Simulation summary

| formula | case | method | remark | shortest indium–carbon distance, from the molecule to an inhibitor [angstrom] | height of the precursor's In relative to the undisturbed layer's topmost non-H atom [angstrom] | net Bader charge of the adsorbed molecule [e] |
|---|---|---|---|---|---|---|
| bare TiN(100) | trimethylindium adsorbed on a full inhibitor layer of aniline (bound by aniline → C6H6N* + ½ H2; 4.5 per nm²), 1.78 nm² cell | r²SCAN+rVV10 | - | 2.91 | 2.4 | -0.03 |
| OH-terminated amorphous HfO2 (6.7 OH nm⁻²) | trimethylindium adsorbed on a full inhibitor layer of aniline (bound by aniline + OH* → C6H6N* + H2O; 4.2 per nm²), 1.19 nm² cell | r²SCAN+rVV10 | one patch of a glass that a learned potential made | 2.92 | -0.2 | -0.04 |